PBEsol on r²SCAN+rVV10 geometries gives an unsupported (001) nanosheet comprising 2 cationic layers of m-ZrO₂ (P21/c) (with 2 H2O taken up on each face per 27 Å² cell) (remark: not checked against measurements; sensitive to the arrangement of H) a magnitude of the difference between its faces' vacuum levels of 0.00 eV.
r²SCAN+rVV10 predicts that an unsupported (1̄01) nanosheet comprising 8 cationic layers of m-Hf₀.₅Zr₀.₅O₂ (P21/c) (Hf and Zr in alternate planes, with 3 × (O replaced by NH) on each face per 35 Å² cell) (remark: not checked against measurements; sensitive to the arrangement of H) has a magnitude of the difference between its faces' vacuum levels of 0.01 eV and a change in ionisation energy from the bare film (from the bulk band edge, mean of both faces) of -1.24 eV.